Calculated properties

formula, symmetry, case, method, V/N [Å^3/atom]
NaCuHgSnSe4, No. 82, -, optPBE-vdW, 28.7
GaMoO4F, P4/nmm, -, DFT (r2SCAN), 13.0
ZrRuFeSn, No. 216, +0.8% uniaxial deformation along [110], DFT-PBEsol, 15.6
HgZnSSe, No. 156, under biaxial strain of +2% in the (0001) plane, Stillinger-Weber (force field), 24.3
CuAu-ordered InGaSb2, P-4m2, -, r2SCAN+rVV10, 31.5
Ti2RhZn, No. 225, -, DFT (r2SCAN), 15.1
Al2TaAsO8, No. 65, -, DFT-PBEsol, 9.7
MgRh2NiC, No. 123, -, DFT (r2SCAN), 12.3
GaBAs2, No. 160, under biaxial strain of -0.5% in the (10-10) plane, DFT-PBEsol, 17.9
Ca2Ti2SnSiO10, No. 5, -, DFT (r2SCAN), 12.4
BaClBr, No. 62, -, DFT-PBEsol, 32.3
W3MoN4, Pm, -, DFT (r2SCAN), 11.7